Simulation summary

At the DFT (r2SCAN) level, F_O in a-InGaZnO$_{4}$ (cooling rate 270 K/ps) (on the oxygen site formerly bound to gallium at 1.87 Å, zinc at 2.03 and 2.05 Å and indium at 2.26 Å, Fermi energy at the conduction band edge, with respect to ½F$_{2}$ and ½O$_{2}$) (remark: a learned potential made the glass; not checked against measurements; one site in one model; in a larger cell the conduction band may take its electrons; includes a lasting rearrangement of the glass) shows a ΔE$_{f}$ (charge -1) of 0.61 eV. According to rev-vdW-DF2, MoO2(CH3C(O)CHC(CH2)O)(acac) adsorbed on Mo(321) (acac: acetylacetonate) (remark: this method missed its lab check) has a formation energy taking Mo(s), CH$_{4}$(g), H$_{2}$O(g) and H$_{2}$(g) as the reference states of 2.39 eV. At the r²SCAN+rVV10//rev-vdW-DF2 level, SiClOC(CH3)(CHC(CH3)(O)) adsorbed on Ru/Si-terminated CsCl-type RuSi(110) (remark: the same calculation in rev-vdW-DF2 missed its lab check) shows a formation energy with gas-phase CH$_{4}$, H$_{2}$O, SiH$_{4}$, HCl and H$_{2}$ molecules as reference of 3.03 eV. At the rev-vdW-DF2 level, CH$_{3}$O/NiSi(010) (Ni/Si-terminated, axis convention b < a < c) (remark: this method missed its lab check) shows a formation energy w.r.t. CH$_{4}$(g) + H$_{2}$O(g) + H$_{2}$(g) of -0.18 eV. According to rev-vdW-DF2, PtCl(CO) adsorbed on Si-terminated PtSi(011) (axes b < a < c) (remark: this method missed its lab check) has a ΔE$_{form}$, energy zero set by solid Pt and CH$_{4}$, H$_{2}$O, HCl and H$_{2}$ gases of 0.38 eV. At the HSE06 (relaxed in HSE06) level, an interstitial N2 molecule in amorphous In-Ga-Zn oxide (In:Ga:Zn = 1:2:1) (mean over sites beside voids, Fermi level at the conduction band minimum, against N2 gas) (remark: a learned potential made the glass; not checked against measurements; without dispersion) shows a ΔE$_{f}$ (charge 0) of 1.08 eV. At the rev-vdW-DF2 level, CH$_{3}$CHOH on W(110) (remark: this method missed its lab check) shows a formation energy w.r.t. CH$_{4}$(g) + H$_{2}$O(g) + H$_{2}$(g) of 0.90 eV. According to hybrid DFT (HSE06), interstitial H near the interface of amorphous HfO2 on amorphous SiO2 (2.3 Å into the amorphous SiO2 from interface 2, bonded to 1 O at charge +1, bonded to 1 Si at charge -1, Fermi level at the VBM of amorphous HfO2, against H2 molecules) (remark: one site in one model; includes a wider rearrangement of the stack; the H stays a proton, with its electrons on the stack's own atoms; not checked against measurements) has a ΔE$_{f}$, charge state 0 of 1.62 eV. According to HISS, F on O's site in amorphous In-Ga-Zn oxide (In:Ga:Zn = 2:3:1) (at an O site originally bonded to Ga at 1.86 Å, Ga at 1.87 Å, In at 2.30 Å, Fermi level at the conduction band minimum, against ½F2 and ½O2) (remark: a learned potential made the glass; not checked against measurements; one site in one model) has a ΔE$_{f}$ (charge +1) of -0.28 eV and a ΔE$_{f}$ (charge -1) of 0.23 eV. At the rev-vdW-DF2 level, CH2C(O)CHO adsorbed on Cu(111) (remark: this method missed its lab check) shows a formation energy w.r.t. CH$_{4}$(g) + H$_{2}$O(g) + H$_{2}$(g) of 4.62 eV. At the DD-PBE0 level, one Cl atom replacing one O atom in amorphous In-Ga-Zn oxide (In:Ga:Zn atomic ratio 3:2:1) (O site, original bond lengths Ga–O 1.88 Å, Zn–O 1.98 Å, In–O 2.36 and 2.58 Å, E$_{F}$ at the CBM, referenced to ½Cl$_{2}$ and ½O$_{2}$) (remark: a learned potential made the glass; not checked against measurements; one site in one model) shows a ΔE$_{f}$ (charge +1) of 1.57 eV. According to rev-vdW-DF2, Mo(NH)Br$_{3}$/β-Mo$_{2}$N(001) (mixed Mo/N termination) (remark: this method missed its lab check; the program warned about an electronic state) has a formation energy taking Mo(s), HBr(g), NH$_{3}$(g) and H$_{2}$(g) as the reference states of -5.75 eV. According to rev-vdW-DF2, CH2CN adsorbed on Ni-terminated δ-Ni2Si(100) (axes b < a < c) (remark: this method missed its lab check) has a formation energy w.r.t. CH$_{4}$(g) + NH$_{3}$(g) + H$_{2}$(g) of 2.59 eV. According to r²SCAN+rVV10//rev-vdW-DF2, CCHCHCHCCHCHC on Rh(111) (remark: the same calculation in rev-vdW-DF2 missed its lab check; the slab's lower magnetic state isn't used) has a formation energy (reference species: CH$_{4}$(g), H$_{2}$(g)) of 8.14 eV. At the optB88-vdW//rev-vdW-DF2 level, CH3NC(CH3)NCH adsorbed on Ru(0001) (remark: the same calculation in rev-vdW-DF2 missed its lab check) shows a formation energy w.r.t. CH$_{4}$(g) + NH$_{3}$(g) + H$_{2}$(g) of 3.18 eV. At the HISS level, one N atom replacing one O atom in amorphous In-Ga-Zn oxide (In:Ga:Zn atomic ratio 5:1:3) (E$_{F}$ at CBM, vs. ½N$_{2}$ and ½O$_{2}$, original O-site coordination: 1 Ga (1.85 Å) + 2 Zn (1.94, 1.95 Å)) (remark: a learned potential made the glass; not checked against measurements, and a related check on crystals missed; a single hole may be bound too weakly; one site in one model) shows a ΔE$_{f}$ (charge 0) of 4.45 eV. At the rev-vdW-DF2 level, CH3CHCH adsorbed on Si-terminated Mo3Si(110) (remark: this method missed its lab check) shows a formation energy (reference species: CH$_{4}$(g), H$_{2}$(g)) of 2.24 eV. According to DFT (r2SCAN), one N atom replacing one O atom in amorphous In-Ga-Zn oxide (In:Ga:Zn atomic ratio 5:1:6) (on the site of the oxygen atom that had bonds of 1.83, 1.90 and 2.20 Å to Ga, Zn and In, E$_{F}$ at the bottom of the conduction band, with respect to ½N$_{2}$ and ½O$_{2}$) (remark: a learned potential made the glass; not checked against measurements, and a related check on crystals missed; one site in one model) has a ΔE$_{f}$ (charge +1) of 4.44 eV and a ΔE$_{f}$ (charge -1) of 4.61 eV. According to HSE06 (relaxed in HSE06), the molecular O$_{2}$ interstitial defect in amorphous InZnO (In/Zn = 1/2) (at a site beside a void where it rests at charge 0 as a triplet O2 molecule, with O bonded to Zn at 2.17 Å, Zn at 2.43 Å, and O bonded to no metal, Fermi level at the conduction band minimum, against O2 gas) (remark: a learned potential made the glass; not checked against measurements, and a related check on crystals missed; without dispersion; one site in one model) has a ΔE$_{f}$ (charge 0) of 1.25 eV, a ΔE$_{f}$ (charge -1) of 0.29 eV and a ΔE$_{f}$ (charge -2) of 0.20 eV. According to hybrid DFT (HSE06), a Si vacancy near the interface of SiO2 on the polar faces of 4H-SiC (model 4) (3.8 Å into the 4H-SiC from interface 2, the C face, (000-1), of 4H-SiC against SiO2, at a site bonded to 4 C, Fermi level at the VBM of 4H-SiC, against Si) (remark: one site in one model; the defect moves or rebonds away from this site; not checked against measurements) has a ΔE$_{f}$, charge state +2 of 4.16 eV, a ΔE$_{f}$, charge state +1 of 5.43 eV and a ΔE$_{f}$, charge state 0 of 7.43 eV. At the hybrid DFT (HSE06) level, O interstitial in amorphous In-Ga-Zn-O (In:Ga:Zn = 1:4:1) (at a site where it rests at charge 0 as a peroxide ion, with O bonded to Ga at 1.89 Å, In at 2.11 Å, and O bonded to Ga at 1.94 Å, Zn at 2.10 Å, Fermi level at the conduction band minimum, against ½O2) (remark: a learned potential made the glass; not checked against measurements, and a related check on crystals missed; a single hole may be bound too weakly; one site in one model) shows a ΔE$_{f}$ (charge -1) of -0.11 eV. According to optB88-vdW//rev-vdW-DF2, AlI$_{2}$ on Al/Co-terminated CoAl(110) (remark: the same calculation in rev-vdW-DF2 missed its lab check; a bond is so stretched that an adsorbate may be little more than its pieces; some starts fell apart, so it may be short-lived) has an energy of formation from Al(s), HI(g) and H$_{2}$(g) of -4.67 eV. According to optB88-vdW//rev-vdW-DF2, AlH$_{3}$I on Al/Sc-terminated Al$_{3}$Sc(111) (remark: the same calculation in rev-vdW-DF2 missed its lab check; a pose with a barely broken bond is lower; some starts fell apart, so it may be short-lived) has an energy of formation from Al(s), HI(g) and H$_{2}$(g) of -1.78 eV. According to rev-vdW-DF2, Ni(cyclo[CCHCHCHCH]) adsorbed on Ni(111) (remark: this method missed its lab check) has an energy of formation from Ni(s), CH$_{4}$(g) and H$_{2}$(g) of 5.75 eV.